Calculations on the (0 1 0) facet of ordered W0.5Mo0.5 (space group Imma) (6.7 Å thick layer) with PBEsol yield a surface energy of 3.42 J m-2.
Calculations on the (0 1 0) facet of TiNb2CN2 (space group Imm2) (4.3 Å thick layer) with PBEsol yield a surface energy of 1.69 J m-2.
With PBE, we obtain for the (1 0 0) facet of LiCoAs (space group P4/nmm) (5.6 Å thick layer) a surface energy of 1.09 J m-2.
Calculations on the (001) surface of W2MoSi6 (space group C222) (19.8 Å film) with r2SCAN yield a surface energy of 2.10 J m-2.
Calculations on the (11-20) facet of ordered Rb3P0.5As0.5 (space group P-6m2) (15.3 Å thick layer) with PET-OMAD-S (machine-learned potential) yield a surface energy of 0.20 J m-2.
Calculations on the (0001) facet of CaMg2Sb2 (space group P-3m1) (22.4 Å thick layer) with PBEsol yield a surface energy of 0.59 J m-2.
Calculations on the (1 1 1) facet of ruthenium (Ru) (space group Fm-3m) (4.4 Å thick layer) with EAM (force field) yield a surface energy of 2.66 J m-2.
Calculations on the (11-20) facet of GeC5 (space group P3m1) (6.9 Å thick layer) with r2SCAN yield a surface energy of 1.28 J m-2.
Calculations on the (1 0 0) facet of In2AlAs3 (space group Imm2) (6.3 Å thick layer) with PBE+D3(BJ) (remark: doubtful: it includes the strain energy of another functional's geometry) yield a surface energy of 0.77 J m-2.
Calculations on the (11-20) facet of ordered CdSe0.5Te0.5 (space group R3m) (8.9 Å thick layer) with PBE (remark: doubtful: it includes the strain energy of another functional's geometry) yield a surface energy of 0.19 J m-2.
With PET-MAD-S 1.6+D3(BJ) (machine-learned potential), we obtain for the (11-20) facet of ordered Mg0.5Zn0.5O (space group P3m1) (4.9 Å thick layer) a surface energy of 1.59 J m-2.
With PBE, we obtain for the (11-20) surface of In2AlAsSb2 (space group P3m1) (9.0 Å film) a surface energy of 0.40 J m-2.
With PBE, we obtain for the (1 0 0) facet of ordered CoGe0.5Si0.5 (space group P2_1) (4.5 Å thick layer) a surface energy of 1.41 J m-2.
Calculations on the (0001) surface of hcp Pd (space group P63/mmc) (13.7 Å film) with PBE yield a surface energy of 1.25 J m-2. When Pd (fcc, Fm-3m) is measured, the mean surface energy is 2.1 J/m².
With LDA, we obtain for the (11-20) facet of CaZn2Sb2 (space group P-3m1) (8.7 Å thick layer) a surface energy of 0.62 J m-2.
With MEAM (force field), we obtain for the (0 0 1) facet of B20 PtAl (9.8 Å thick layer) a surface energy of 1.40 J m-2.
Calculations on the (0 1 0) facet of Hf2Ta3C5 (space group Immm) (4.5 Å thick layer) with PET-MAD-S 1.6 (machine-learned potential) yield a surface energy of 1.92 J m-2.
With PBEsol, we obtain for the (1 0 0) facet of KCdSb (space group P4/nmm) (19.2 Å thick layer) a surface energy of 0.36 J m-2.
Calculations on the (100) surface of NbAs (space group I41md) (8.6 Å film) with PBE (remark: doubtful: it includes the strain energy of another functional's geometry) yield a surface energy of 2.26 J m-2.
Calculations on the (1 0 0) facet of ordered Hf0.5Zr0.5Si (space group Pmn2_1) (7.5 Å thick layer) with PBEsol yield a surface energy of 2.06 J m-2.
With PBE, we obtain for the (1 0 0) facet of Cs2TiBrICl4 (space group I4mm) (11.1 Å thick layer) (remark: doubtful: it includes the strain energy of another functional's geometry) a surface energy of 0.03 J m-2.
Calculations on the (1 1 0) facet of RuCoGa2 (space group P4/mmm) (8.2 Å thick layer) with r2SCAN (remark: doubtful: it includes the strain energy of another functional's geometry) yield a surface energy of 1.76 J m-2.
With rev-vdW-DF2, we obtain for the (1 1 0) facet of B1 lanthanum monoselenide (8.5 Å thick layer) (remark: doubtful: it includes the strain energy of another functional's geometry) a surface energy of 1.08 J m-2.
Calculations on the (0001) facet of trigonal tellurium (space group P3_121) (11.9 Å thick layer) with PBEsol+D3 (remark: doubtful: it includes the strain energy of another functional's geometry) yield a surface energy of 0.59 J m-2.